[r2SCAN] delafossite CuRhO2, T/K = 600: frequency at which the normalised accumulated lattice thermal conductivity reaches 50% = 122 cm^-1, frequency at which the normalised accumulated lattice thermal conductivity reaches 90% = 236 cm^-1
[r2SCAN+U] Ba3CoScO6 [#167], T/K = 300: frequency at which the normalised accumulated lattice thermal conductivity reaches 50% = 68 cm^-1, frequency at which the normalised accumulated lattice thermal conductivity reaches 90% = 314 cm^-1
[r2SCAN+U] Ba3Fe3NbSi2O14 [P321], at 300 K: frequency at which the normalised accumulated lattice thermal conductivity reaches 50% = 45 cm^-1, frequency at which the normalised accumulated lattice thermal conductivity reaches 90% = 211 cm^-1
[r2SCAN+rVV10] hexagonal LaBr3 [#176], T/K = 300: frequency at which the normalised accumulated lattice thermal conductivity reaches 50% = 42 cm^-1, frequency at which the normalised accumulated lattice thermal conductivity reaches 90% = 117 cm^-1
[r2SCAN] InGa2N3 [#9], T/K = 300: frequency at which the normalised accumulated lattice thermal conductivity reaches 50% = 78 cm^-1, frequency at which the normalised accumulated lattice thermal conductivity reaches 90% = 198 cm^-1
[r2SCAN+rVV10] 4H-SnSe2, T/K = 300: frequency at which the normalised accumulated lattice thermal conductivity reaches 50% = 49 cm^-1, frequency at which the normalised accumulated lattice thermal conductivity reaches 90% = 110 cm^-1
[r2SCAN+rVV10] AgInGeSe4 [#82], T/K = 300: frequency at which the normalised accumulated lattice thermal conductivity reaches 50% = 22 cm^-1, frequency at which the normalised accumulated lattice thermal conductivity reaches 90% = 54 cm^-1
[r2SCAN] Cr2NiB2 [#71], T/K = 600: frequency at which the normalised accumulated lattice thermal conductivity reaches 50% = 137 cm^-1, frequency at which the normalised accumulated lattice thermal conductivity reaches 90% = 244 cm^-1
[r2SCAN] La3AsO3 [#12], T/K = 300: frequency at which the normalised accumulated lattice thermal conductivity reaches 50% = 55 cm^-1, frequency at which the normalised accumulated lattice thermal conductivity reaches 90% = 142 cm^-1
[r2SCAN] CaGaO(BO3) [#37], T/K = 600: frequency at which the normalised accumulated lattice thermal conductivity reaches 50% = 51 cm^-1, frequency at which the normalised accumulated lattice thermal conductivity reaches 90% = 181 cm^-1
[r2SCAN] double perovskite Ba2CaTeO6, T/K = 300: frequency at which the normalised accumulated lattice thermal conductivity reaches 50% = 80 cm^-1, frequency at which the normalised accumulated lattice thermal conductivity reaches 90% = 273 cm^-1
[r2SCAN+rVV10] Ga4AlSb5 [#160], T/K = 300: frequency at which the normalised accumulated lattice thermal conductivity reaches 50% = 37 cm^-1, frequency at which the normalised accumulated lattice thermal conductivity reaches 90% = 77 cm^-1